Calculated properties

Crystal & Symmetry & System & Method & Mean nearest-neighbor distance d$_{NN}$(Se) [angstrom] & Mean nearest-neighbor distance d$_{NN}$(S) [angstrom] \\
\hline
Li3AgH4Se2S2 & P2 & 2 + 2 superlattice & HSE06 & 1.467 & 1.343 \\